DFT results

Formula	Space group	System	Functional	Result
tetragonal UFe2Si2	I4/mmm, #139	-	DFT (LDA)	density of states within about 0.2 eV of the Fermi energy 0.916 states/eV per atom; electron spin polarization in an energy window around E$_F$ -3.17 %; highest spin moment of any atom 0.133 Bohr magnetons
ZrCuGeAs	P4/nmm, No. 129	-	r²SCAN+SOC	density of states within about 0.2 eV of the Fermi energy 0.140 states/eV per atom
BaMgCu$_2$ (11-20)	P6$_3$/mmc, No. 194	film thickness 9.0 Å	DFT (r2SCAN)	density of states within about 0.2 eV of the Fermi energy 0.548 states/eV per atom
Sc$_2$Au$_3$In (10-10)	P-3m1, No. 164	film thickness 4.1 Å	r²SCAN+SOC	density of states within about 0.2 eV of the Fermi energy 0.746 states/eV per atom